Computed values

CN₆Ta₅W₂ (space group No. 156), niobium substituting for tantalum (site 3 of 5), doped with 20% niobium | DFT (r2SCAN) | lattice constant a: 2.940 Å | unit cell dimension c: 20.03 Å | avg. dopant–NN distance (6 neighbors): 2.251 Å | change in average atomic volume: 0.090 %
Ca5ZnPb3 (space group P63/mcm), (10-10) surface, 8.1 Å film | hybrid DFT (HSE06) | DOS within ~0.2 eV of EF: 0.707 states/eV per atom
FeSc₄Te(001) surface (space group No. 15), slab thickness = 5.1 Å | DFT (r2SCAN) | E_vac − EF: 3.20 eV
Pd₅Sc₄Y (space group No. 123) | PET-OMAD-S (machine-learned potential) | lowest zone-center optical phonon frequency (negative if imaginary): 44.85 cm⁻¹
InMgSc₃ (space group No. 63) | DFT (r2SCAN) | DOS within ~0.2 eV of EF: 1.150 states/eV per atom
Pt₃Te₈Ti (space group No. 164), antimony substituting for platinum (site 1 of 2), substitution level 1/12 | DFT (r2SCAN) | DOS within ~0.4 eV of EF: 0.432 states/eV per atom
HNSr (space group No. 107) | HSE12 | calculated E_gap: 3.38 eV
Ag₄Au₅Pt (space group No. 123) | DFT-PBEsol | V/N: 16.6 Å^3/atom